Computed values

formula & space group & method & remark & energy relative to the composition-weighted average of Cr$_4$Mg and Cr$_4$Ga in their I4/m forms [meV atom⁻¹] \\
\hline
Cr$_8$GaMg & P-1 & SCAN & doubtful: it includes the strain energy of another functional's geometry & -6.313 \\